fluorinated monoclinic HfO2(-111), with 18.3 F per nm², surface O atom (bonded to 3 Hf; 3.2 Å below the adsorbate-free surface's top heavy atom; one of 2 alike) beside intact adsorbed SiMe3(NMe2), coverage 0.76 per nm²; r²SCAN+rVV10 (remark: the surface is metastable, as it has a lower form; a bond of the surface opens); smallest bond length d(O–Hf) 2.01 Å; largest bonded O–Hf distance 2.07 Å